Y2ScAl6 [P6/mmm, No. 191] by HSE06 hybrid DFT -> bulk modulus 81 GPa
MgPtIn [I4mm, No. 107] by SevenNet-l3i5 (machine-learned potential) -> bulk modulus 97 GPa
Y2Se2Te [P-3m1, No. 164] by DFT (PBEsol) -> bulk modulus 58 GPa
In3AlAs3Bi [R3m] by PET-MAD-S 1.6 (machine-learned potential) -> bulk modulus 52 GPa